DFT results

nitrogen substituting for oxygen in amorphous InGaZnO4 generated with a cooling rate of 270 K/ps, charge 0, with N bonded to Zn at 1.87 Å, Zn at 1.94 Å, In at 2.09 Å, In at 2.37 Å | r2SCAN (remark: a learned potential made the glass) | atoms-in-molecules (AIM) charge on that nitrogen atom: -1.21 e